DFT results

[DFT (LDA)] Hg2NCl (P63/mmc, No. 194): calculated smallest direct gap = 1.435 eV
[HISS+SOC] C6H14N2Te10 (P-1, No. 2), -0.8% uniaxial deformation along [100]: calculated smallest direct gap = 1.689 eV
[DD-RSH-CAM] TlScSe2O8 (P-3m1, No. 164): calculated smallest direct gap = 8.031 eV
[DFT-HSE06] tetragonal scheelite VBiO4 (I41/a, No. 88), biaxially strained by +0.8% in the (001) plane: calculated smallest direct gap = 3.503 eV, hole mass (harmonic mean over directions) = 1.079 m_e, energy relative to the unstrained cell = 1.161 meV/atom, mean in-plane stress, positive in tension = 1.813 GPa